Simulation summary

TiWS2Se2 (P-3m1), +0.5% biaxial strain in the (0001) plane by HSE06+D3(BJ) -> calculated E_gap 0.0 eV